{"compound": "Sr2AgZn3", "space_group": "Fmmm", "method": "r2SCAN", "number of electrons in occupied 4d states per Ag atom": 9.9, "occupied Ag 4d band center relative to the Fermi level [eV]": -5.06, "number of electrons in occupied 3d states per Zn atom": 10, "occupied Zn 3d band center relative to the Fermi level [eV]": -7.39}
{"compound": "ScZrW4", "space_group": "F-43m", "method": "r2SCAN", "number of electrons in occupied 3d states per Sc atom": 1.7, "occupied Sc 3d band center relative to the Fermi level [eV]": -1.27, "number of electrons in occupied 4d states per Zr atom": 3.0, "occupied Zr 4d band center relative to the Fermi level [eV]": -1.41, "number of electrons in occupied 5d states per W atom": 5.0, "occupied W 5d band center relative to the Fermi level [eV]": -2.09}
{"compound": "K3TbDy2O6", "space_group": "C2/m", "method": "r2SCAN", "number of electrons in occupied 2p states per O atom": 5.0, "band center ε_2p − E_VBM of occupied O states [eV]": -1.06}
{"compound": "Y2Ni3AgGe4", "space_group": "P-4m2", "method": "r2SCAN", "number of electrons in occupied 4d states per Y atom": 2.2, "occupied Y 4d band center relative to the Fermi level [eV]": -2.74, "number of electrons in occupied 3d states per Ni atom": 8.9, "occupied Ni 3d band center relative to the Fermi level [eV]": -2.15, "number of electrons in occupied 4d states per Ag atom": 9.7, "occupied Ag 4d band center relative to the Fermi level [eV]": -5.72}
{"compound": "CoRu3Al4", "space_group": "I4/mmm", "method": "r2SCAN", "number of electrons in occupied 3d states per Co atom": 8.0, "occupied Co 3d band center relative to the Fermi level [eV]": -1.45, "number of electrons in occupied 4d states per Ru atom": 7.6, "occupied Ru 4d band center relative to the Fermi level [eV]": -2.19, "number of electrons in occupied 3p states per Al atom": 2.0, "occupied Al 3p band center relative to the Fermi level [eV]": -3.78}
{"compound": "La2Zn3In3", "space_group": "Pmmm", "method": "r2SCAN", "number of electrons in occupied 5d states per La atom": 2.8, "occupied La 5d band center relative to the Fermi level [eV]": -1.79, "number of electrons in occupied 4f states per La atom": 0.1, "occupied La 4f band center relative to the Fermi level [eV]": -1.34, "number of electrons in occupied 3d states per Zn atom": 10, "occupied Zn 3d band center relative to the Fermi level [eV]": -7.16}
{"compound": "Ti2RhSn", "space_group": "P4/mmm", "method": "r2SCAN", "number of electrons in occupied 3d states per Ti atom": 2.9, "occupied Ti 3d band center relative to the Fermi level [eV]": -1.79, "number of electrons in occupied 4d states per Rh atom": 8.4, "occupied Rh 4d band center relative to the Fermi level [eV]": -2.71, "number of electrons in occupied 5s states per Sn atom": 1.3, "occupied Sn 5s band center relative to the Fermi level [eV]": -8.49}
{"compound": "C10H8N2OS2", "space_group": "P-1", "method": "r2SCAN+rVV10", "number of electrons in occupied 2p states per C atom": 2.8, "band center ε_2p − E_VBM of occupied C states [eV]": -4.75, "number of electrons in occupied 1s states per H atom": 0.7, "band center ε_1s − E_VBM of occupied H states [eV]": -5.48, "number of electrons in occupied 2p states per O atom": 4.6, "band center ε_2p − E_VBM of occupied O states [eV]": -3.10}
{"compound": "MoRhPdPt", "space_group": "P4mm", "method": "r2SCAN", "number of electrons in occupied 5d states per Pt atom": 8.9, "occupied Pt 5d band center relative to the Fermi level [eV]": -3.87}
{"compound": "Zr2Ti3Cu2", "space_group": "R3m", "method": "r2SCAN", "number of electrons in occupied 4d states per Zr atom": 3.3, "occupied Zr 4d band center relative to the Fermi level [eV]": -1.84, "number of electrons in occupied 3d states per Ti atom": 2.9, "occupied Ti 3d band center relative to the Fermi level [eV]": -1.38, "number of electrons in occupied 3d states per Cu atom": 9.6, "occupied Cu 3d band center relative to the Fermi level [eV]": -3.44}
{"compound": "AgAu4Zn5", "space_group": "P4/mmm", "method": "r2SCAN", "number of electrons in occupied 4d states per Ag atom": 9.9, "occupied Ag 4d band center relative to the Fermi level [eV]": -5.43, "number of electrons in occupied 5d states per Au atom": 9.8, "occupied Au 5d band center relative to the Fermi level [eV]": -5.15, "number of electrons in occupied 3d states per Zn atom": 10, "occupied Zn 3d band center relative to the Fermi level [eV]": -7.91}
{"compound": "NaPb2GaO6", "space_group": "R3", "method": "r2SCAN", "number of electrons in occupied 4p states per Ga atom": 0.7, "band center ε_4p − E_VBM of occupied Ga states [eV]": -2.87, "number of electrons in occupied 2p states per O atom": 4.9, "band center ε_2p − E_VBM of occupied O states [eV]": -1.65}
{"compound": "Ti2Pt2GaSb", "space_group": "I-42d", "method": "r2SCAN", "number of electrons in occupied 4p states per Ga atom": 2.6, "band center ε_4p − E_VBM of occupied Ga states [eV]": -2.41, "number of electrons in occupied 5s states per Sb atom": 1.6, "band center ε_5s − E_VBM of occupied Sb states [eV]": -10.13, "number of electrons in occupied 5p states per Sb atom": 3.7, "band center ε_5p − E_VBM of occupied Sb states [eV]": -3.73}
{"compound": "Ti2CuAs3", "space_group": "P-4m2", "method": "r2SCAN", "number of electrons in occupied 3d states per Ti atom": 2.9, "occupied Ti 3d band center relative to the Fermi level [eV]": -2.08, "number of electrons in occupied 3d states per Cu atom": 9.7, "occupied Cu 3d band center relative to the Fermi level [eV]": -3.31, "number of electrons in occupied 4s states per As atom": 1.7, "occupied As 4s band center relative to the Fermi level [eV]": -11.12}
{"compound": "Rb2(H3PO4)(SeO4)", "space_group": "Pc", "method": "r2SCAN", "number of electrons in occupied 4p states per Se atom": 1.4, "band center ε_4p − E_VBM of occupied Se states [eV]": -4.70, "number of electrons in occupied 2p states per O atom": 5.0, "band center ε_2p − E_VBM of occupied O states [eV]": -2.28}
{"compound": "CaUO2(SeO3)2", "space_group": "P-1", "method": "r2SCAN", "number of electrons in occupied 2p states per O atom": 4.7, "band center ε_2p − E_VBM of occupied O states [eV]": -2.51}